First-principles data

When MgCu2-type Al2Ho is calculated with DFT (r2SCAN) (remark: 4f moments left out), the magnetic moment per atom is 0.0 μ_B/atom. As measured, it has a saturation moment per atom of 3.05 μB. We ran hybrid DFT (HSE06) on CsGaTiO4 [Pna21] and found that its magnetic moment per atom is 0.0 μ_B/atom. When trigonal VAlPbO5 [P31] is calculated with r2SCAN+rVV10, the magnetic moment per atom is 0.0 μ_B/atom. When orthorhombic NbInZn2N4 [Pmn21] is calculated with r2SCAN+rVV10, the magnetic moment per atom is 0.0 μ_B/atom. We ran DFT (r2SCAN) on monoclinic Fe4MnNSe4 [P2/c] and found that its magnetic moment per atom is 0.0 μ_B/atom. When Hg2CdZnTe4 [R3m] is calculated with r2SCAN+rVV10, the magnetic moment per atom is 0.0 μ_B/atom. We ran DFT (r2SCAN) on orthorhombic Zr3Ca2Ge4 [Pnma] and found that its magnetic moment per atom is 0.0 μ_B/atom. When Tl2MoO6 [I41/acd] is calculated with DFT (r2SCAN), the magnetic moment per atom is 0.0 μ_B/atom. We ran hybrid DFT (HSE06) on orthorhombic CuSiAsS [Pmn21] and found that its magnetic moment per atom is 0.0 μ_B/atom. When tetragonal Pt2SrAs2 [I4/mmm] is calculated with DFT (r2SCAN), the magnetic moment per atom is 0.0 μ_B/atom. We ran DFT (r2SCAN) on BeSi34B2C36 [Cm] and found that its magnetic moment per atom is 0.0 μ_B/atom. When Y2ScPt7P3 [I-4m2] is calculated with DFT (r2SCAN), the magnetic moment per atom is 0.0 μ_B/atom.